Simulation summary

S diffusion along the Σ7 (321)[-111] symmetric tilt grain boundary in fcc Cu
functional: RPBE
remark: the same calculation in r2SCAN missed its lab check; may depend on the cell's width
S interstitial(cy) migration barrier along [-111]: 0.79 eV
S interstitial(cy) migration barrier along [1-45]: 0.79 eV